Simulation summary

crystal	space group	system	functional	remark	ΔE_seg (site adjacent to the fault plane, nearest position, negative = segregation favored) [eV]
ruthenium	P63/mmc	Ti_Ru at the unstable stacking fault along the 1/3[1-100] slip path on (0001)	RPBE on r2SCAN geometries	not checked against measurements	-0.333